Within r²SCAN, substitutionally Mo-doped MgZnO2 (Pmc21, 12.5% of Mg sites, 2.6×10²¹ cm⁻³) (ordered alloy, periodic array of neutral dopants, at the undoped r2SCAN lattice, site symmetry 1, no spin-orbit coupling) (remark: not checked against measurements; the host is distorted throughout the cell; another form is close in energy, and other methods may prefer it) is found to have a band centre of the majority-spin Mo d states in the conduction band above the VBM of 4.33 eV, a bottom of the Mo d level in the majority-spin channel of the conduction band, relative to the valence band maximum of 3.60 eV, a top of the Mo d level for majority spin inside the conduction band, VBM-referenced of 5.87 eV, an electron filling of the spin-majority Mo d-derived level in the conduction band of 0.0 % and a localization on Mo of the majority-spin Mo d level in the CB of 56 %.